Simulation summary

Q: What does rev-vdW-DF2 give for COOH(a) → CO(a) + OH(a) at the Al-terminated Al₃Ti(110) surface (remark: not checked against measurements)?
A: The reaction energy (each species adsorbed separately) is -1.22 eV.

Task: estimate the DD-PBE0 result for interstitial H in amorphous In-Ga-Zn oxide (In:Ga:Zn = 3:2:1) (remark: a learned potential made the glass; not checked against measurements).
Answer: standard deviation over sites of the transition level (+1/-1, counting only the hydride at -1) 0.16 eV

Task: estimate the rev-vdW-DF2//r2SCAN+rVV10 result for the reaction O-H* + MoOCl4 → O-MoOCl3* + HCl at a full inhibitor layer of ethanol (bound by EtOH + OH* → C2H5O* + H2O; 3.4 per nm²), less one molecule per cell, on amorphous SiO₂ with 4.1 OH/nm² (slab cell with a surface area of 1.45 nm²) (remark: not checked against measurements; an unconfirmed saddle; one patch of a glass that a learned potential made; the slab has a lower form).
Answer: transition-state energy (relative to the separated reactants) -0.07 eV, activation barrier (from the adsorbed state) 0.79 eV and shift of the transition-state energy by the inhibitor (inhibited less uninhibited surface, each at its best site) 0.21 eV

Task: estimate the harmonic transition-state theory on RPBE//rev-vdW-DF2 result for the dissociation of adsorbed CH₂CHCH into adsorbed CHCHCH and H on Mo(110).
Answer: log10 of the forward rate constant in s⁻¹ (200 °C) 10.1, log10 of the forward rate constant in s⁻¹ (300 °C) 10.7, log10 of the forward rate constant in s⁻¹ (400 °C) 11.1 and log10 of the backward rate constant in s⁻¹ (300 °C, per site at unit coverages) 6.1